First-principles data

PbSiC2 in P-4m2
functional: DFT (PBEsol)
formation energy: 0.7 eV atom⁻¹